First-principles data

compound, space group, method, result
tetragonal LuMnNiGe2, I-4m2, DFT (PBEsol), D(E) averaged from about 0.4 eV below to about 0.4 eV above EF 0.803 states/eV per atom; DOS spin polarization near EF -14.25 %; highest phonon frequency at q = 0 for the cell used in the calculation 314.7 1/cm; maximum site-projected spin moment 1.681 μ_B; ΔE_mix vs. I4/mmm LuMn2Ge2 and I4/mmm LuNi2Ge2 50.94 meV atom⁻¹
TiW2MoS2Se6, Pmm2, revTPSS, D(E) averaged from about 0.4 eV below to about 0.4 eV above EF 0.367 states/eV per atom